Computed values

Q: What does PET-OMat-S+D3(BJ) (machine-learned potential) give for CuAu-I ordered In₀.₅Ga₀.₅As?
A: The minimum optical phonon frequency ω_min at the Γ point (imaginary modes negative) is 47.83 cm⁻¹, the average lattice thermal conductivity at 300 K is 16.57 W/m·K, the lattice thermal conductivity perpendicular to the c axis at 300 K is 16.92 W/m·K, the phonon thermal conductivity along the c-axis at 300 K is 15.89 W/m·K and the isotropic average of the lattice thermal conductivity tensor at 300 K in the absence of isotopic disorder is 16.65 W/m·K.
As measured, In0.5Ga0.5As (alloy, F-43m) has a thermal conductivity of 0.05 W/(cm K) (polycrystal, lattice part, minimum of the alloy series).

Task: estimate the PBEsol result for NiSi₂Y₂Zn (space group Pmm2, #25) (at 5 GPa) (remark: doubtful: it relaxed to a cell whose proportions differ from the given one's by over 8%).
Answer: theoretical E_gap 0.00 eV

Task: estimate the rev-vdW-DF2 result for AtBr₃ (space group Cmc2₁, #36) (on the lattice of AtCl3).
Answer: minimum optical phonon frequency ω_min at the Γ point (imaginary modes negative) 22.92 cm⁻¹

Task: estimate the r2SCAN result for ordered Si₀.₁₂₅Ge₀.₈₇₅O₂ (space group P1, #1).
Answer: calculated density 4.245 g/cc, average nearest-neighbour interatomic distance 1.706 Å, unit-cell parameter a 7.333 Å, cell parameter along the b axis 7.380 Å, cell length c 7.473 Å and mean nearest-neighbour (NN) distance of silicon for a coordination number of 4 1.621 Å